Simulation summary

crystal, symmetry, case, functional, remark, maximum magnetic moment per atomic site [μB], minimum local magnetic moment (negative if antiparallel to the largest) [μB], net magnetic moment per 12-atom cell (sum of atomic moments) [μB]
TiAl, P4/mmm, "freestanding 1.39 nm thick membrane with (111) surface orientation, made, hkl in the 4-atom cell basis, number of atomic layers = 6", r²SCAN, "a lower magnetic state may have been missed; magnetic here, unlike the bulk, perhaps spuriously", 1.12, -0.22, 2.36